DFT results

When interstitial Si in zinc-blende SiGe (F-43m) (an ordered alloy, charge 0, C1 symmetry, local vibrational mode: the highest of 4) is calculated with r²SCAN, the harm. freq. is 473 1/cm, the harmonic mode frequency ω (64-site supercell, Brillouin zone sampled at one point) is 483 1/cm and the harmonic frequency with the defect's ²⁸Si replaced by ³⁰Si is 465 1/cm.
When the gas-phase oxidative addition Rh(Me-amd)(CO)2 + H2 → RhH2(Me-amd)(CO)2 (Me-amd: N,N'-dimethylacetamidinate) is calculated with r2SCAN-D4//ωB97X-D3(BJ) (remark: the same calculation in ωB97M-V missed its lab check on activation energies), the enthalpy barrier at 298 K with respect to the free reactants on the singlet potential energy surface is 70.3 kJ mol⁻¹.
We ran ωB97M-V//ωB97X-D3(BJ) on the gas-phase dissociation GaMe(SiMe3)⁻ → GaMe + SiMe3⁻ (remark: not checked against measurements) and found that its 0 K dissociation energy is 1.40 eV.
We ran PBE0-D3(BJ)//ωB97X-D3(BJ) on dissociative electron ionisation of an isolated TaF₃Cl₂ molecule giving neutral TaF₂Cl₂, F⁺ and 2 outgoing electrons (remark: not checked against measurements) and found that its thermochemical threshold at 0 K is 23.02 eV.
We ran LDA on strontium and molybdenum co-doped ZrO₂, monoclinic P21/c polymorph, 6.25% and 6.25% of cation sites respectively (relaxed lattice parameters and positions (zero stress), one Zr₂₈Sr₂Mo₂O₆₄ SQS, no configurational averaging) and found that its εr^S (static, mean) is 21.7, its lowest eigenvalue of the clamped static dielectric tensor is 17.5, its intermediate principal clamped static permittivity ε^S is 23.0 and its maximum principal value of the clamped static dielectric tensor (constant strain) is 24.5.
When CH₃OH adsorbed on RhAl(110) exposing both Al and Rh atoms is calculated with detailed balance with unit sticking on optB88-vdW//rev-vdW-DF2 (remark: the same calculation in rev-vdW-DF2 missed its lab check on binding energies), the log10 k_des (s⁻¹) at 200 °C is 8.7, the log10 k_des (s⁻¹) at 300 °C is 9.8 and the log10 k_des (s⁻¹) at 400 °C is 10.7.
We ran PBEsol on r2SCAN+rVV10 geometries on a rutile cell of 8 TiO₂ formula units in which 1 Y and 1 Ta occupy Ti sites (energetically most favorable arrangement found, stress-free monoclinic cell (Cm), referred to ideal rutile axes with a ≤ b) (remark: this method missed its lab check) and found that its ε∞ along a is 6.25, its high-frequency dielectric constant along b is 6.25 and its ε∞ along c is 7.25.
When Si3H8 adsorbed on a-SiO₂ (4.1 OH/nm²) (1.45 nm² periodic slab model) is calculated with r2SCAN+rVV10 (remark: one patch of a glass that a learned potential made; the slab has a lower form), the change in the cell's dipole moment on adsorption (positive if its positive end points outward) is -0.11 e Å, the ΔZPE for adsorption is 0.05 eV and the harmonic adsorption entropy at 250 °C and 1 bar is -172 J/(mol K).
When solid Fe(tBu-amd)2 (molecular crystal, space group Aea2, 2 formula units per primitive cell) is calculated with rev-vdW-DF2 (remark: this method missed its lab check on differences between like compounds; this functional's sublimation energies depend on the pseudopotentials), the electronic sublimation energy (no vibrational corrections) is 130.7 kJ mol⁻¹, the enthalpy of sublimation at 298 K is 125.0 kJ mol⁻¹, the energy required to separate the crystal into isolated molecules frozen at their crystal geometry is 138.3 kJ mol⁻¹ and the intramolecular energy change on going from the crystal conformation to the relaxed gas-phase conformation is -7.6 kJ mol⁻¹.
When the reaction MoO2Cl2 → MoO2Cl* + Cl* at a full inhibitor layer of ethanol (bound by EtOH → C2H5O* + ½ H2; 5.4 per nm²) on clean cobalt (0001) surface (1.47 nm² periodic slab model) is calculated with rev-vdW-DF2//r2SCAN+rVV10 (remark: not checked against measurements; from a constrained structure, not a true saddle; the inhibitors move aside, over an unknown barrier; the top may be a constrained point on the way into the layer), the apparent barrier (transition state vs. separated reactants) is -0.01 eV.
We ran PBEsol on an adsorbed ruthenium cluster of 3 atoms on single-layer WS₂ (lowest-energy isomer identified, without surface reaction) (remark: the same calculation in r2SCAN+rVV10 missed its lab check) and found that its energy gain per atom on clustering of isolated adatoms (positive if clustering is favorable) is 1.12 eV, its energy per atom relative to the bulk metal is 3.19 eV and its cluster binding energy per atom with respect to atoms in vacuum (> 0 if bound) is 4.58 eV.
We ran transition-state theory on RPBE//r2SCAN+rVV10 on the reaction SiHCl3(g) → SiHCl2* + Cl* (dissociative adsorption; the two halves go to the two atoms of one dimer) at whichever two nearby dimer atoms give the lowest path (bare Ge and bare Ge) on clean Ge(001)-2×1 at an in-plane strain of −3.0% (2.41 nm² simulation cell) (remark: r2SCAN+rVV10 missed its lab check on barriers) and found that its log10 of the reaction rate per free site in s⁻¹ from the gas at 1 Torr and 300 °C is -6.5, its log10 of the reaction rate per free site in s⁻¹ from the gas at 1 Torr and 400 °C is -5.4 and its log10 of the reaction rate per free site in s⁻¹ from the gas at 1 Torr and 500 °C is -4.5.